| Crystal | Space group | Theory | Largest atomic spin magnetic moment [Bohr magnetons] |
|---|---|---|---|
| Li2MgMnF6 (lithium magnesium manganese fluoride) | R3, no. 146 | r2SCAN | 4.399 |